DFT results

[PBEsol] In5P2As3 (space group R3m), (11-20)-oriented surface, 8.5 Å thick: surface energy σ = 0.6 J m⁻²
[PBEsol] In3PAs2 (space group Imm2), (010)-oriented surface, 6.4 Å thick: surface energy σ = 0.6 J m⁻²
[SevenNet-l3i5 (machine-learned potential)] TiO2(B) (space group C2/m), (001) surface, 12.7 Å film: surface energy σ = 0.4 J m⁻²; vs measured: TiO2 (rutile, P42/mnm): mean surface energy 2.2 J/m² (surface enthalpy)
[MACE-MPA-0 (machine-learned potential)] sodium iron arsenide (space group P4/nmm), (100)-oriented surface, 3.9 Å thick: surface energy σ = 0.7 J m⁻²
[PET-OMAD-S (machine-learned potential)] NaPb3 (space group Pm-3m), (111)-oriented surface, 14.0 Å thick: surface energy σ = 0.3 J m⁻²
[PBEsol] GaVGe2 (space group P3m1), (11-20)-oriented surface, 6.2 Å thick (remark: doubtful: the cell's symmetry or starting geometry may have kept it from a lower structure): surface energy σ = 0.8 J m⁻²
[PBEsol+D3(BJ)] LiNbO3-type magnesium metasilicate, (11-20)-oriented surface, 4.8 Å thick (remark: doubtful: it includes the strain energy of another functional's geometry): surface energy σ = 1.8 J m⁻²
[r2SCAN] chalcopyrite BeSnAs2, (110)-oriented surface, 4.0 Å thick: surface energy σ = 0.7 J m⁻²
[PBEsol] rock-salt tantalum carbide (space group Fm-3m), (110)-oriented surface, 7.8 Å thick: surface energy σ = 3.7 J m⁻²; vs measured: TaC (phase not stated): mean surface energy 1.29 J/m² (1373 K)
[PBEsol] Cs2Se (space group Pnma), (001) surface, 21.4 Å film: surface energy σ = 0.2 J m⁻²
[PBEsol] Mg2ZnSi2 (space group P2/c), (001)-oriented surface, 6.7 Å thick: surface energy σ = 0.9 J m⁻²
[PET-OMat-S (machine-learned potential)] CdHg2Zn2Te5 (space group Cm), (010)-oriented surface, 4.4 Å thick: surface energy σ = 0.1 J m⁻²
[SevenNet-l3i5 (machine-learned potential)] hexagonal close-packed nickel, (10-10)-oriented surface, 8.6 Å thick: surface energy σ = 2.1 J m⁻²; vs measured: Ni (Fm-3m): mean surface energy 2.28 J/m² (solid-vapor surface)
[PBEsol] half-Heusler zirconium nickel tin (space group F-43m), (110)-oriented surface, 6.4 Å thick: surface energy σ = 2.1 J m⁻²
[PBE] rock-salt tin telluride (space group Fm-3m), (110)-oriented surface, 6.8 Å thick: surface energy σ = 0.4 J m⁻²
[PBEsol] Zr3CN2 (space group Immm), (010)-oriented surface, 4.6 Å thick: surface energy σ = 1.8 J m⁻²
[PBEsol] magnesium orthostannate (space group Pbam), (100)-oriented surface, 7.8 Å thick: surface energy σ = 1.7 J m⁻²
[PBE] Hg2SeTe (space group R3m), (11-20)-oriented surface, 6.9 Å thick: surface energy σ = 0.1 J m⁻²
[LDA] CoAg (space group R-3m), (10-10) surface, 4.7 Å film (remark: doubtful: it includes the strain energy of another functional's geometry): surface energy σ = 1.6 J m⁻²
[LDA] ZrMoN2 (space group P-6m2), (11-20) surface, 5.9 Å film (remark: doubtful: it includes the strain energy of another functional's geometry): surface energy σ = 2.6 J m⁻²
[PET-OMat-S (machine-learned potential)] hexagonal potassium antimonide, (0001)-oriented surface, 21.4 Å thick: surface energy σ = 0.2 J m⁻²
[r2SCAN] Nb3MoCN2 (space group I4mm), (100) surface, 10.9 Å film: surface energy σ = 1.5 J m⁻²
[PBEsol] WRuO4 (space group Cmmm), (010) surface, 13.7 Å film: surface energy σ = 1.2 J m⁻²
[rigid-ion Morse (force field)] rutile SnO2 (space group P42/mnm), (001) surface, 6.5 Å film: surface energy σ = 2.4 J m⁻²
[PBEsol] Li2TaNbO6 (space group R-3), (11-20) surface, 7.7 Å film: surface energy σ = 1.2 J m⁻²
[PET-OMAD-S (machine-learned potential)] ZrTaC2 (space group P4/mmm), (110)-oriented surface, 4.6 Å thick: surface energy σ = 1.8 J m⁻²
[r2SCAN] NiAl5 (space group P2/m), (001) surface, 19.7 Å film (remark: doubtful: the cells may differ in a second way, such as a distortion that only some of them made, so their differences needn't come from the stated change): surface energy σ = 0.9 J m⁻²
[r2SCAN] KAgBr2 (space group P-3m1), (10-10)-oriented surface, 7.3 Å thick: surface energy σ = 0.2 J m⁻²
[PBEsol] ZrPtSi2 (space group Pmn2_1), (100)-oriented surface, 6.1 Å thick: surface energy σ = 1.4 J m⁻²
[PBEsol] titanium nitride, (001)-oriented surface, 6.4 Å thick (remark: doubtful: it includes the strain energy of another functional's geometry): surface energy σ = 1.5 J m⁻²
[PBEsol] GaBSb2 (space group P3m1), (11-20)-oriented surface, 7.9 Å thick: surface energy σ = 0.4 J m⁻²
[PBEsol] Ru3RhCo2Al6 (space group P2/m), (100)-oriented surface, 12.4 Å thick: surface energy σ = 2.6 J m⁻²